According to transition-state theory on r²SCAN+rVV10, the reaction [CH3O3S]* + Mo(CO)6 → [CH3O3S]Mo(CO)5* + CO at a full inhibitor layer of methanesulfonic acid (bound by MeSO3H → CH3SO3* + ½ H2; 5.9 per nm²), less one molecule per cell, on clean Mo(110) (in-plane cell area 1.54 nm², pressure of the gas 10 Pa) (remark: not checked against measurements; the reference layer relaxed to a lower form; with estimated vibrations) has a log10 of the net rate per site in s⁻¹ at 150 °C, for this reaction in the absence of competing ones of -11.0, a log10 of the net rate per site in s⁻¹ at 250 °C, for this reaction in the absence of competing ones of -9.6 and a log10 of the net rate per site in s⁻¹ at 350 °C, for this reaction in the absence of competing ones of -8.6.
At the transition-state theory on HSE06-D3(BJ)//r²SCAN+rVV10 level, the reaction O-[C4H12NSi]* + RuCp2 → O-Ru(C5H5)* + [C4H12NSi]C5H5 (RuCp2 = bis(cyclopentadienyl)ruthenium) at a full inhibitor layer of bis(dimethylamino)dimethylsilane (bound by SiMe2(NMe2)2 + H* → SiC4H12N* + C2H7N; 2.1 per nm²) on amorphous SiO₂ with 4.1 OH/nm² (in-plane cell area 1.45 nm², pressure of the gas 10 Pa) (remark: not checked against measurements; a higher saddle may lie on the way; from a constrained structure, not a true saddle; one patch of a glass that a learned potential made; the slab has a lower form; with estimated vibrations) shows a log10 of the net rate per site in s⁻¹ at 150 °C, for this reaction in the absence of competing ones of -46.2, a log10 of the net rate per site in s⁻¹ at 250 °C, for this reaction in the absence of competing ones of -37.5 and a log10 of the net rate per site in s⁻¹ at 350 °C, for this reaction in the absence of competing ones of -31.6.
At the transition-state theory on rev-vdW-DF2//r²SCAN+rVV10 level, the reaction [C4H7O2]* + MoCl5 → Cl* + [C4H7O2]MoCl4 at a full inhibitor layer of butanoic acid (bound by nPrCOOH + NH2* → C4H7O2* + NH3; 4.3 per nm²), less one molecule per cell, on amorphous Si₃N₄ with surface densities of 4.3 NH₂ and 4.3 NH per nm² (in-plane cell area 1.16 nm², pressure of the gas 10 Pa) (remark: not checked against measurements; an unconfirmed saddle; its edge-sharing tetrahedra may be unusually reactive; one patch of a glass that a learned potential made; the separated products may be too high; the slab has a lower form; with estimated vibrations) shows a log10 of the net rate per site in s⁻¹ at 250 °C, for this reaction in the absence of competing ones of -14.8, a log10 of the net rate per site in s⁻¹ at 400 °C, for this reaction in the absence of competing ones of -12.0 and a log10 of the net rate per site in s⁻¹ at 550 °C, for this reaction in the absence of competing ones of -10.1.
According to transition-state theory on rev-vdW-DF2//r²SCAN+rVV10, the reaction Hf(OtBu)4 → Hf(OtBu)3* + OtBu* (Hf(OtBu)4 = tetrakis(tert-butoxo)hafnium) at a full inhibitor layer of acetylacetone (enol) (bound by Hacac → C5H7O2* + ½ H2; 2.5 per nm²) on bare Ru(0001) (1.57 nm² cell, gas at 10 Pa) (remark: not checked against measurements; an unconfirmed saddle; the inhibitors move aside, over an unknown barrier; the product can fall back, so it assumes a further step that takes 1 s; with estimated vibrations) has a log10 of the net rate per site in s⁻¹ at 150 °C, for this reaction in the absence of competing ones of -24.2, a log10 of the net rate per site in s⁻¹ at 250 °C, for this reaction in the absence of competing ones of -20.6 and a log10 of the net rate per site in s⁻¹ at 350 °C, for this reaction in the absence of competing ones of -19.2.
At the transition-state theory on r²SCAN+rVV10 level, the reaction [C4H9S]* + Hf(NMe2)4 → NMe2* + [C4H9S]Hf(NMe2)3 (Hf(NMe2)4 = tetrakis(dimethylamido)hafnium) at a full inhibitor layer of butanethiol (bound by BuSH → C4H9S* + ½ H2; 6.1 per nm²) on clean Co(0001) (in-plane cell area 1.47 nm², pressure of the gas 10 Pa) (remark: not checked against measurements; a surface atom is drawn up, over an unknown barrier; an inhibitor lifts off the surface, over an unknown barrier; from a constrained structure, not a true saddle; the final products' energy is unknown; with estimated vibrations) shows a log10 of the net rate per site in s⁻¹ at 150 °C, for this reaction in the absence of competing ones of -54.0, a log10 of the net rate per site in s⁻¹ at 250 °C, for this reaction in the absence of competing ones of -44.7 and a log10 of the net rate per site in s⁻¹ at 350 °C, for this reaction in the absence of competing ones of -38.4.
At the transition-state theory on r²SCAN+rVV10 level, the reaction HBpin → B(pin)* + H* (HBpin = pinacolborane) on amorphous Al₂O₃ with 7.2 OH/nm² (in-plane cell area 1.11 nm², pressure of the gas 10 Pa) (remark: this method missed its lab check on sticking probabilities; includes a surface proton's move; one patch of a glass that a learned potential made; the product can fall back, so it assumes a further step that takes 1 s; the product is barely a minimum; the slab has a lower form; with estimated vibrations) shows a log10 of the net rate per site in s⁻¹ at 150 °C, for this reaction in the absence of competing ones of -10.0, a log10 of the net rate per site in s⁻¹ at 250 °C, for this reaction in the absence of competing ones of -10.4, a log10 of the net rate per site in s⁻¹ at 350 °C, for this reaction in the absence of competing ones of -11.1 and a log10 of the net rate per site in s⁻¹ at 450 °C, for this reaction in the absence of competing ones of -11.6.
According to transition-state theory on r²SCAN+rVV10, the reaction O-H* + Hf(NMe2)4 → O-Hf(NMe2)3* + HNMe2 (Hf(NMe2)4 = tetrakis(dimethylamido)hafnium) at a full inhibitor layer of pyrrole (bound by pyrrole + OH* → C4H4N* + H2O; 3.3 per nm²) on amorphous HfO2 with 6.7 OH per nm² (1.19 nm² cell, gas at 10 Pa) (remark: not checked against measurements; an unconfirmed saddle; one patch of a glass that a learned potential made; with estimated vibrations) has a log10 of the net rate per site in s⁻¹ at 150 °C, for this reaction in the absence of competing ones of -8.0, a log10 of the net rate per site in s⁻¹ at 250 °C, for this reaction in the absence of competing ones of -7.9 and a log10 of the net rate per site in s⁻¹ at 350 °C, for this reaction in the absence of competing ones of -7.8.
At the transition-state theory on rev-vdW-DF2//r²SCAN+rVV10 level, the reaction AcOH → OAc* + H* (by O-H scission; AcOH = acetic acid) on bare Pt(111) (1.07 nm² cell, gas at 10 Pa) (remark: this method missed its lab check on sticking probabilities; assumes that the H is carried off; its electronic state is in doubt) shows a log10 of the net rate per site in s⁻¹ at 150 °C, for this reaction in the absence of competing ones of 1.7, a log10 of the net rate per site in s⁻¹ at 250 °C, for this reaction in the absence of competing ones of 1.4, a log10 of the net rate per site in s⁻¹ at 350 °C, for this reaction in the absence of competing ones of 1.2 and a log10 of the net rate per site in s⁻¹ at 450 °C, for this reaction in the absence of competing ones of 1.1.
According to transition-state theory on r²SCAN+rVV10, the reaction N-H* + Hf(MeCp)2Me2 → N-Hf(MeCp)2Me* + CH4 (with that N pulled off the surface in the product's settled form, so that the unit has no bond to the surface; Hf(MeCp)2Me2 = dimethylbis(methylcyclopentadienyl)hafnium) on AlN(0001) fully covered by NH₂ and NH₃ in a 3:1 ratio, one per top Al site (in-plane cell area 1.00 nm², pressure of the gas 10 Pa) (remark: this method missed its lab check on sticking probabilities; a product has no bond to the surface, and might desorb; the polar slab has an unscreened field; the saddle covers only part of the step) has a log10 of the net rate per site in s⁻¹ at 150 °C, for this reaction in the absence of competing ones of -19.0, a log10 of the net rate per site in s⁻¹ at 250 °C, for this reaction in the absence of competing ones of -15.8, a log10 of the net rate per site in s⁻¹ at 350 °C, for this reaction in the absence of competing ones of -13.6 and a log10 of the net rate per site in s⁻¹ at 450 °C, for this reaction in the absence of competing ones of -12.0.
According to transition-state theory on optB88-vdW//r²SCAN+rVV10, the reaction HfCl4 → HfCl3* + Cl* at a full inhibitor layer of pyridine (bound by pyridine → C5H4N* + ½ H2; 4.5 per nm²), less one molecule per cell, on bare TiN(100) (1.78 nm² cell, gas at 10 Pa) (remark: not checked against measurements; an unconfirmed saddle; other bonds change too; the product can fall back, so it assumes a further step that takes 1 s; with estimated vibrations) has a log10 of the net rate per site in s⁻¹ at 150 °C, for this reaction in the absence of competing ones of -5.2, a log10 of the net rate per site in s⁻¹ at 250 °C, for this reaction in the absence of competing ones of -6.7 and a log10 of the net rate per site in s⁻¹ at 350 °C, for this reaction in the absence of competing ones of -7.7.
At the transition-state theory on r²SCAN+rVV10 level, the reaction Hf(NMe2)4 → C8H23HfN4* + H* (by C-H scission; Hf(NMe2)4 = tetrakis(dimethylamido)hafnium) at a full inhibitor layer of trichloro(propyl)silane (bound by Si(nPr)Cl3 → SiC3H7Cl2* + Cl*; 2.0 per nm²), less one molecule per cell, on bare Cu(111) (1.48 nm² cell, gas at 10 Pa) (remark: not checked against measurements; assumes that the H is carried off; the inhibitors move aside, over an unknown barrier; with estimated vibrations) shows a log10 of the net rate per site in s⁻¹ at 150 °C, for this reaction in the absence of competing ones of 1.7, a log10 of the net rate per site in s⁻¹ at 250 °C, for this reaction in the absence of competing ones of 0.3 and a log10 of the net rate per site in s⁻¹ at 350 °C, for this reaction in the absence of competing ones of -0.6.
According to transition-state theory on HSE06-D3(BJ)//r²SCAN+rVV10, the reaction MoCl5 → MoCl4* + Cl* at a full inhibitor layer of butanethiol (bound by BuSH + OH* → C4H9S* + H2O; 4.1 per nm²), less one molecule per cell, on amorphous MoO₃ slab with a surface OH density of 4.1 per nm², modeling the native oxide on molybdenum (in-plane cell area 1.46 nm², pressure of the gas 10 Pa) (remark: not checked against measurements; a product has no bond to the surface, and might desorb; a structure isn't fully relaxed; a surface atom is drawn up, over an unknown barrier; from a constrained structure, not a true saddle; its electronic state is in doubt; may be too low, as electrons probably enter the slab's coarsely sampled conduction band; one patch of a glass that a learned potential made; the product can fall back, so it assumes a further step that takes 1 s; with estimated vibrations) has a log10 of the net rate per site in s⁻¹ at 250 °C, for this reaction in the absence of competing ones of -2.3, a log10 of the net rate per site in s⁻¹ at 400 °C, for this reaction in the absence of competing ones of -4.9 and a log10 of the net rate per site in s⁻¹ at 550 °C, for this reaction in the absence of competing ones of -6.5.
According to transition-state theory on r²SCAN+rVV10, the reaction O-H* + MoCl5 → O-MoCl4* + HCl on hydroxylated monoclinic ZrO2(-111), with 4.5 bridging OH per nm² (1.33 nm² cell, gas at 10 Pa) (remark: this method missed its lab check on sticking probabilities; a lower path may exist; includes a rearrangement of the surface; with estimated vibrations) has a log10 of the net rate per site in s⁻¹ at 150 °C, for this reaction in the absence of competing ones of -1.4, a log10 of the net rate per site in s⁻¹ at 250 °C, for this reaction in the absence of competing ones of 1.3, a log10 of the net rate per site in s⁻¹ at 350 °C, for this reaction in the absence of competing ones of 3.1 and a log10 of the net rate per site in s⁻¹ at 450 °C, for this reaction in the absence of competing ones of 3.9.
At the transition-state theory on optB88-vdW//r²SCAN+rVV10 level, the reaction Hf(OtBu)4 → Hf(OtBu)3* + OtBu* (Hf(OtBu)4 = tetrakis(tert-butoxo)hafnium) at a full inhibitor layer of acetic acid (bound by AcOH → C2H3O2* + ½ H2; 7.4 per nm²) on bare W(110) (1.48 nm² cell, gas at 10 Pa) (remark: not checked against measurements; a surface atom is drawn up, over an unknown barrier; from a constrained structure, not a true saddle; the final products' energy is unknown; the inhibitors move aside, over an unknown barrier; with estimated vibrations) shows a log10 of the net rate per site in s⁻¹ at 150 °C, for this reaction in the absence of competing ones of -91.2, a log10 of the net rate per site in s⁻¹ at 250 °C, for this reaction in the absence of competing ones of -75.1 and a log10 of the net rate per site in s⁻¹ at 350 °C, for this reaction in the absence of competing ones of -64.2.
At the transition-state theory on HSE06-D3(BJ)//r²SCAN+rVV10 level, the reaction O-H* + HfCpCl3 → O-HfCl3* + CpH (HfCpCl3 = trichloro(cyclopentadienyl)hafnium) on amorphous Ta2O5 with 4.7 OH per nm² (1.27 nm² cell, gas at 10 Pa) (remark: r2SCAN+rVV10 missed its lab check on sticking probabilities; includes a surface proton's move; one patch of a glass that a learned potential made; other bonds change too; the slab has a lower form; with estimated vibrations) shows a log10 of the net rate per site in s⁻¹ at 150 °C, for this reaction in the absence of competing ones of -3.8, a log10 of the net rate per site in s⁻¹ at 250 °C, for this reaction in the absence of competing ones of -0.7, a log10 of the net rate per site in s⁻¹ at 350 °C, for this reaction in the absence of competing ones of 1.4 and a log10 of the net rate per site in s⁻¹ at 450 °C, for this reaction in the absence of competing ones of 2.5.
According to transition-state theory on HSE06-D3(BJ)//r²SCAN+rVV10, the reaction Mo(CO)6 → Mo(CO)5* + CO on Cu₂O(100) model of the Cu native oxide, with 5.6 bridging OH sites per nm² (in-plane cell area 1.43 nm², pressure of the gas 10 Pa) (remark: r2SCAN+rVV10 missed its lab check on sticking probabilities) has a log10 of the net rate per site in s⁻¹ at 150 °C, for this reaction in the absence of competing ones of -8.1, a log10 of the net rate per site in s⁻¹ at 250 °C, for this reaction in the absence of competing ones of -6.8, a log10 of the net rate per site in s⁻¹ at 350 °C, for this reaction in the absence of competing ones of -5.8 and a log10 of the net rate per site in s⁻¹ at 450 °C, for this reaction in the absence of competing ones of -5.1.
At the transition-state theory on r²SCAN+rVV10 level, the reaction MoCl5 → MoCl4* + Cl* at a full inhibitor layer of aniline (bound by aniline → C6H6N* + H*; 2.7 per nm²) on adsorbate-free (010) face of NiSi (Miller indices referred to the Pnma cell with b shortest) (in-plane cell area 1.13 nm², pressure of the gas 10 Pa) (remark: not checked against measurements; an unconfirmed saddle; the product can fall back, so it assumes a further step that takes 1 s; the slab has a lower form; with estimated vibrations) shows a log10 of the net rate per site in s⁻¹ at 250 °C, for this reaction in the absence of competing ones of 0.2, a log10 of the net rate per site in s⁻¹ at 400 °C, for this reaction in the absence of competing ones of 0.1 and a log10 of the net rate per site in s⁻¹ at 550 °C, for this reaction in the absence of competing ones of 0.1.
According to transition-state theory on r²SCAN+rVV10, the reaction O-[C3H9Si]* + Ru(EtCp)2 → O-Ru(EtCp)* + [C3H9Si]EtCp (Ru(EtCp)2 = bis(ethylcyclopentadienyl)ruthenium) at a full inhibitor layer of (dimethylamino)trimethylsilane (bound by SiMe3(NMe2) + H* → SiC3H9* + C2H7N; 3.4 per nm²) on amorphous TiO2 with 4.1 OH per nm² (1.46 nm² cell, gas at 10 Pa) (remark: not checked against measurements; a higher saddle may lie on the way; one patch of a glass that a learned potential made; with estimated vibrations) has a log10 of the net rate per site in s⁻¹ at 150 °C, for this reaction in the absence of competing ones of -42.2, a log10 of the net rate per site in s⁻¹ at 250 °C, for this reaction in the absence of competing ones of -34.4 and a log10 of the net rate per site in s⁻¹ at 350 °C, for this reaction in the absence of competing ones of -29.1.